Simulation summary

compound; case; method; ionization potential [eV]
WS₂ (tungsten disulfide); atomically thin sheet, +1.2% biaxial strain in its plane; PBEsol; 5.8
WMoS4; sheet, +6% uniaxial strain in its plane, at right angles to a shortest lattice vector; PBEsol; 5.8
PbSnCl4; sheet; SCAN; 7.1
Sb2S3; sheet, +1.6% uniaxial strain along a shortest lattice vector; SCAN; 6.1
ZrSnS₄; atomically thin sheet; PBE; 6.6
CdO (cadmium oxide); atomically thin sheet, on the lattice of SnO; PBEsol; 5.5
AsP; atomically thin sheet; PBEsol; 4.5
BaSb₂Te₄; atomically thin sheet, on the lattice of PbSb2Te4; HSE06; 5.5